Calculated properties

We ran GGA-PBE on ScAg$_2$Mg (Fm-3m, cubic) (-3.6% isotropic strain within the (110) plane) and found that its density of states N(E) averaged over approximately E$_F$ ± 0.2 eV is 0.699 states/eV per atom, its average Fermi velocity is 4.818 10⁵ m/s, its total energy per atom referenced to zero strain is 27.09 meV per atom and its mean in-plane stress σ$_∥$ (positive = tensile) is -6.634 GPa.

When TaSiC$_2$ (R3m, rhombohedral) is calculated with GGA-PBEsol, the density of states N(E) averaged over approximately E$_F$ ± 0.2 eV is 0.387 states/eV per atom and the average Fermi velocity is 3.724 10⁵ m/s.

We ran GGA-PBE on Hf$_2$CuZnSi$_4$ (P-4m2, tetragonal) and found that its density of states N(E) averaged over approximately E$_F$ ± 0.2 eV is 0.146 states/eV per atom.

When C54 TiSi2 (Fddd) (+3.6% biaxial strain in the (001) plane) is calculated with SCAN, the density of states N(E) averaged over approximately E$_F$ ± 0.2 eV is 0.330 states/eV per atom.

We ran GGA-PBE on TaNbW2 (P2/m) (+3% uniaxial strain along [010], other dimensions held) and found that its density of states N(E) averaged over approximately E$_F$ ± 0.2 eV is 0.742 states/eV per atom, its total energy per atom referenced to zero strain is 13.89 meV per atom and its stress along the uniaxial loading direction (positive for tension) is 8.881 GPa.

When Co$_2$InSb (P2$_1$, monoclinic) is calculated with r²SCAN, the density of states N(E) averaged over approximately E$_F$ ± 0.2 eV is 0.401 states/eV per atom, the spin polarisation near the Fermi level is 1.93 % and the maximum local spin moment is 1.337 Bohr magnetons.

When Pd2Si (P63/mmc) (at 3 GPa) is calculated with GGA-PBEsol, the density of states N(E) averaged over approximately E$_F$ ± 0.2 eV is 0.455 states/eV per atom.

When AuIn$_2$Sn$_2$ (C2/c, monoclinic) (ε = +3.6% along [001], all other strain components zero) is calculated with GGA-PBE, the density of states N(E) averaged over approximately E$_F$ ± 0.2 eV is 0.517 states/eV per atom and the stress along the uniaxial loading direction (positive for tension) is 2.101 GPa.

When InAs (Fm-3m, cubic) (at the lattice parameters of InSb) is calculated with GGA-PBEsol, the density of states N(E) averaged over approximately E$_F$ ± 0.2 eV is 0.751 states/eV per atom and the average Fermi velocity is 7.252 10⁵ m/s.

When HgZn$_4$As$_3$ (P4/mmm, tetragonal) is calculated with PW91, the density of states N(E) averaged over approximately E$_F$ ± 0.2 eV is 0.292 states/eV per atom.

When MnP-type PtGe (Pnma, orthorhombic) is calculated with DFT-LDA, the density of states N(E) averaged over approximately E$_F$ ± 0.2 eV is 0.259 states/eV per atom.

We ran DFT-LDA on Ca$_2$RuNbO$_6$ (I4/m, tetragonal) (at the lattice parameters of Sr$_2$RuNbO$_6$) and found that its density of states N(E) averaged over approximately E$_F$ ± 0.2 eV is 0.422 states/eV per atom, its spin polarisation near the Fermi level is -78.78 % and its maximum local spin moment is 0.777 Bohr magnetons.

When Pt$_6$InAs (P4/mmm, tetragonal) is calculated with TPSS, the density of states N(E) averaged over approximately E$_F$ ± 0.2 eV is 0.677 states/eV per atom.

We ran r²SCAN on TaSn$_2$S$_3$Se$_3$ (P3m1, trigonal) (at 0.5 GPa) and found that its density of states N(E) averaged over approximately E$_F$ ± 0.2 eV is 0.240 states/eV per atom.

We ran DFT-LDA on PbSnPSb (R3m, rhombohedral) and found that its density of states N(E) averaged over approximately E$_F$ ± 0.2 eV is 0.379 states/eV per atom and its average Fermi velocity is 7.173 10⁵ m/s.

When ZrPtSe4 (P-3m1) is calculated with LDA (VWN), the density of states N(E) averaged over approximately E$_F$ ± 0.2 eV is 0.182 states/eV per atom.